Hf<sub>2</sub>Ta<sub>2</sub>Ru (I4/mmm) by r2SCAN meta-GGA => mean Bader basin volume (Hf) 14.7 Å³, mean Bader basin volume (Ta) 19.8 Å³, mean Bader basin volume (Ru) 22.4 Å³
Hf<sub>2</sub>WSi<sub>2</sub> (P4/mbm) by r2SCAN meta-GGA => mean Bader basin volume (Hf) 13.4 Å³, mean Bader basin volume (W) 20.5 Å³, mean Bader basin volume (Si) 17.6 Å³
WCoNi<sub>4</sub> (C2/m) by r2SCAN meta-GGA => mean Bader basin volume (W) 13.6 Å³, mean Bader basin volume (Co) 10.6 Å³, mean Bader basin volume (Ni) 10.9 Å³
Ag<sub>2</sub>CdGeS<sub>4</sub> (I-42m) by r2SCAN meta-GGA => mean Bader basin volume (Ag) 22.2 Å³, mean Bader basin volume (Cd) 20.6 Å³, mean Bader basin volume (Ge) 13.2 Å³, mean Bader basin volume (S) 26.4 Å³